Simulation summary

PBE gives cobalt hafnium zirconium silicide (Co₄HfZrSi₄) in C2/m (+5.4% [001]/[010] shear strain) an average distance from each atom to its closest neighbor of 2.353 angstrom, a d_min(Hf–first shell) of 2.823 angstrom and a longest Hf–neighbour distance in the first coordination sphere of 3.052 angstrom.